Compound & Symmetry & Case & Functional & Remark & Result \\
\hline
AlH$_{3}$(N(CH$_{3}$)$_{3}$) adsorbate on Co(0001) & - & - & rev-vdW-DF2 & - & shortest bond from adsorbate Al to surface Co 2.30 Å; shortest bond from adsorbate H to surface Co 1.60 Å; Al-N bond length within the adsorbate 2.00 Å; C-N bond length within the adsorbate 1.49 Å; longest Al-H bond length within the adsorbate 1.83 Å \\
anatase TiO$_{2}$ & I4$_{1}$/amd & N$_\text{i}$ migration, path: the lowest for long-range travel, charge +3 & DFT-r2SCAN & not checked against measurements & migration barrier at a hydrostatic volume change of -1.5% 1.622 eV; migration barrier at a hydrostatic volume change of +1.5% 1.610 eV; migration barrier at -2% biaxial strain in the (001) plane 1.542 eV; migration barrier at +2% biaxial strain in the (001) plane 1.670 eV; migration barrier at -1% strain under uniaxial stress along [100] in the most favourable orientation 1.546 eV; migration barrier at +1% strain under uniaxial stress along [100] in the most favourable orientation 1.553 eV \\
isolated slab with 8 metal-atom layers built from bulk P42/nmc Hf$_{0.5}$Zr$_{0.5}$O$_{2}$ in the (112) orientation & - & 3.6 x 3.6 x 5.2 Å reference cell for hkl, interleaved Hf and Zr planes, top and bottom surfaces each with 3 HF adsorbed per 37 Å² cell & r2SCAN on r2SCAN+rVV10 geometries & not checked against measurements; it may have no barrier to the lower form; only metastable & surface energy (mean of both faces, relative to the crystal and free HF at 0 K) -1.0 J/m²; energy relative to the bulk monoclinic (P21/c) phase and free HF at 0 K -184.4 meV per cation \\
monoclinic HfO$_{2}$ & P2$_{1}$/c & point defect Si$_\text{Hf}$, direction-averaged, q = -2, n$_{def}$ = 1e20 cm⁻³, carrier-phonon scattering not included & HSE06 (partly with r2SCAN force constants) + T-matrix and Boltzmann transport & the same calculation in r2SCAN missed its lab check on dopants that give free carriers; the defect's scattering is probably a little low; the host's anharmonic force constants fit less well than usual & lattice thermal conductivity at 300 K (with only the defect's force-constant change) 10.3 W/(m K) \\
gaseous TeF3 & - & name: tellurium trifluoride & ωB97M-V without VV10//ωB97X-D3(BJ) & - & dipole moment 2.37 D \\
Be-doped, O-deficient anatase TiO$_{2}$ (1 Be_Ti + 1 V_O in 8 f.u.) & - & relaxed to zero stress, lowest-energy configuration sampled, SG P1, axes as in ideal anatase, a ≤ b & r2SCAN+rVV10 & not checked against measurements & lattice constant a 3.714 Å; lattice constant b 3.794 Å; lattice constant c 9.562 Å; volume per formula unit 33.65 Å³; largest deviation of a cell angle from 90° 2.4 degrees \\
low-density non-crystalline InGaZnO$_{4}$ (mass density 5.53 g/cm³) & - & nearest metal to an H on metal at an O vacancy holding one H (charge +1) & HSE06 ΔSCF on r2SCAN geometries & not checked against measurements; a learned potential made the glass; without the cell's charged background, about 0.2 eV higher per unit of positive charge; some sites include a lasting rearrangement of the glass & core-level Zn 2p binding-energy shift (relative to its element's mean in the defect-free film, lowest of 4 sites where that is Zn) 0.41 eV; core-level Zn 2p binding-energy shift (relative to its element's mean in the defect-free film, highest of 4 sites where that is Zn) 0.83 eV \\
interstitial O in a stack of a-Al$_{2}$O$_{3}$ between Mo(110) electrodes, O-enriched by 6.2 per nm² & - & 3.3 Å into the electrode, measured from interface 1, 8.9×10¹³/cm² & DFT-HSE06 & one site in one model; not checked against measurements & formation energy at the electrode's Fermi level (against O2 molecules) -0.69 eV \\
the gas-phase ligand exchange ZrCl4 + SiH(CH3)3 → ZrHCl3 + SiCl(CH3)3 & - & - & ωB97X-D3(BJ) & - & Zr-H distance (new bond in the first product) 1.82 Å; Zr-H Mayer bond order (new bond in the first product) 0.98; Hirshfeld charge on the Zr in the first product 0.64 e; Si-Cl distance (new bond in the second product) 2.08 Å; Si-Cl Mayer bond order (new bond in the second product) 1.09; Hirshfeld charge on the Si in the second product 0.39 e \\
the reaction Ti(N(CH3)2)3(NH2)(Cp)* → Ti(N(CH3)2)3Cp(NH)* + H* on N/Ti-terminated TiN(100) & - & - & rev-vdW-DF2 & - & N-H distance in the transition state (breaking bond) 1.45 Å; magnitude of the transition state's imaginary frequency (rigid slab) 1211 cm-1; net Bader charge on the adsorbate in the transition state -0.81 e; zero-point correction to the forward barrier -0.16 eV \\
β-Si$_{3}$N$_{4}$(0001) with surface group densities of 6.0 nm⁻² (OH) and 6.0 nm⁻² (NH) & - & HfI4 adsorbed, 1.50 nm² slab cell, gas phase at 10 Pa & transition-state theory on r2SCAN+rVV10 & not checked against measurements; includes a surface proton's move; the slab has a lower form & log10 of the equilibrium fractional coverage by the intact molecule, ignoring reactions (250 °C) -0.5 \\
an isolated pair of neutral Cs and Pb atoms & - & lowest electronic state found, the interaction energy over the bare nuclei's repulsion & scalar-relativistic r2SCAN & not checked against measurements & screening function (0.4 Å apart) 0.0581; screening function (0.45 Å apart) 0.0460; screening function (0.5 Å apart) 0.0372; screening function (0.6 Å apart) 0.0250; screening function (0.7 Å apart) 0.0170; screening function (0.8 Å apart) 0.0120 \\